DFT results

Task: estimate the HSE06 result for the (10-10) surface of hexagonal TaTi5 [No. 189] (4.3 Å film).
Answer: density of states within about 0.2 eV of the Fermi level 1.566 states/eV per atom

Q: What does LDA give for the (101) surface of tetragonal RhNb [No. 123] (11.4 Å film) (remark: doubtful: the cells may differ in a second way, such as a distortion that only some of them made, so their differences needn't come from the stated change)?
A: The density of states within about 0.2 eV of the Fermi level is 0.722 states/eV per atom.

Q: What does HSE06 give for the (100) surface of Fe2Pd3Ni [C2/m] (3.9 Å film)?
A: The density of states within about 0.2 eV of the Fermi level is 0.324 states/eV per atom, the spin polarisation near the Fermi level is -16.95 % and the largest spin moment on one atom is 3.519 μB.

Task: estimate the PBEsol result for the (001) surface of orthorhombic AuBaGe2 [No. 63] (8.9 Å film) (remark: doubtful).
Answer: density of states within about 0.2 eV of the Fermi level 0.521 states/eV per atom

Q: What does PBEsol give for the (110) surface of tetragonal Y2SiS [No. 141] (9.9 Å film)?
A: The density of states within about 0.2 eV of the Fermi level is 0.479 states/eV per atom.

Q: What does LDA give for an ultrathin sheet of rhombohedral TaZrHfSe6 [No. 146] (2 layers)?
A: The density of states within about 0.2 eV of the Fermi level is 0.420 states/eV per atom.

Task: estimate the HSE06 result for the (110) surface of tetragonal Cu5Mo [No. 123] (3.6 Å film).
Answer: density of states within about 0.2 eV of the Fermi level 0.414 states/eV per atom

Q: What does v2-sregTM give for the (10-10) surface of trigonal Zr2N [No. 164] (11.3 Å film)?
A: The density of states within about 0.2 eV of the Fermi level is 1.066 states/eV per atom.

Q: What does PBEsol give for a slab model of the (110) surface of Al2RhNb (about 8 Å thick (on the ordered crystal's own axes))?
A: The density of states within about 0.2 eV of the Fermi level is 0.636 states/eV per atom.

Task: estimate the r²SCAN result for the (110) surface of tetragonal Cu4Zr3Sc [No. 123] (6.8 Å film).
Answer: density of states within about 0.2 eV of the Fermi level 1.085 states/eV per atom

Task: estimate the PBEsol result for the (010) surface of monoclinic Hf3Sc2YN6 [No. 12] (14.4 Å film).
Answer: density of states within about 0.2 eV of the Fermi level 0.313 states/eV per atom

Q: What does r²SCAN give for the (11-20) surface of rhombohedral Sn2Pd4ScY [No. 166] (6.9 Å film)?
A: The density of states within about 0.2 eV of the Fermi level is 0.436 states/eV per atom.

Q: What does HSEsol give for the (001) surface of CaMg3Zn [P21/m] (7.8 Å film) (remark: doubtful)?
A: The density of states within about 0.2 eV of the Fermi level is 0.418 states/eV per atom.

Task: estimate the HSE06 result for the (100) surface of tetragonal GaPtZr4 [No. 97] (10.0 Å film).
Answer: density of states within about 0.2 eV of the Fermi level 0.893 states/eV per atom

Q: What does PBEsol give for the (10-10) surface of hexagonal Bi2ZnLa6 [No. 189] (22.4 Å film)?
A: The density of states within about 0.2 eV of the Fermi level is 1.506 states/eV per atom.

Task: estimate the PBEsol result for the (100) surface of tetragonal Fe2CaSiP [No. 107] (5.8 Å film).
Answer: density of states within about 0.2 eV of the Fermi level 0.726 states/eV per atom, spin polarisation near the Fermi level -34.11 % and largest spin moment on one atom 1.661 μB

Q: What does LDA give for the (100) surface of tetragonal Pt2PuSi2 [No. 129] (4.2 Å film) (remark: not the ground state)?
A: The density of states within about 0.2 eV of the Fermi level is 2.552 states/eV per atom and the spin polarisation near the Fermi level is 71.60 %.

Task: estimate the HSE06 result for the (11-20) surface of rhombohedral GaZnAg2Ca4 [No. 166] (10.3 Å film).
Answer: density of states within about 0.2 eV of the Fermi level 0.538 states/eV per atom

Q: What does vdW-DF3-opt1 give for the (10-11) surface of trigonal Al2LaC2 [No. 164] (5.5 Å film)?
A: The density of states within about 0.2 eV of the Fermi level is 0.439 states/eV per atom.

Q: What does LDA give for a slab model of the (001) surface of molybdenum disilicide (about 8 Å thick)?
A: The density of states within about 0.2 eV of the Fermi level is 0.530 states/eV per atom.

Task: estimate the r2SCAN+D3(BJ) result for the (110) surface of tetragonal CuSc4Mg3 [No. 123] (6.9 Å film).
Answer: density of states within about 0.2 eV of the Fermi level 1.236 states/eV per atom

Q: What does vdW-DF2 give for the (101) surface of Pt5Zn4Ga [P4/mmm] (5.6 Å film)?
A: The density of states within about 0.2 eV of the Fermi level is 0.302 states/eV per atom.

Q: What does HSE06 give for the (010) surface of orthorhombic ZnHf5 [No. 65] (12.9 Å film)?
A: The density of states within about 0.2 eV of the Fermi level is 0.920 states/eV per atom.

Task: estimate the r2SCAN+D3(BJ) result for the (001) surface of monoclinic Mo2WNbC2 [No. 4] (12.1 Å film).
Answer: density of states within about 0.2 eV of the Fermi level 0.613 states/eV per atom